Calculated properties

bare W(110) slab, reaction Ru(dmbd)(CO)3 → C9H9O3Ru* + H* (by C-H scission; Ru(dmbd)(CO)3 = tricarbonyl(2,3-dimethylbutadiene)ruthenium), 10 Pa gas pressure, 1.13 nm² cell; transition-state theory on r2SCAN+rVV10 (remark: this method missed its lab check on sticking probabilities; assumes that the H is carried off; with estimated vibrations); common logarithm of the net per-site reaction rate in s⁻¹ at 150 °C, competition from other reactions ignored 3.0; common logarithm of the net per-site reaction rate in s⁻¹ at 250 °C, competition from other reactions ignored 4.1; common logarithm of the net per-site reaction rate in s⁻¹ at 350 °C, competition from other reactions ignored 4.1; common logarithm of the net per-site reaction rate in s⁻¹ at 450 °C, competition from other reactions ignored 4.1
InGaZnO4 (IGZO) in P2/m, No. 10, nitrogen at the oxygen position paired with silicon at the gallium position, Ga and Zn ordered in rows, charge +2, on the O site with 2 Ga at 1.90 Å and 2 Zn at 1.99 to 2.34 Å, atom: N with 1 O at 1.59 Å, 1 Si at 1.74 Å, 1 Ga at 2.01 Å and 1 Zn at 2.06 Å, part of the defect; PBEsol ΔSCF on r2SCAN geometries (remark: such values missed their lab check; less sure, as charge may have moved towards the hole); ΔEB(N 1s) relative to N_O (q = -1) 3.71 eV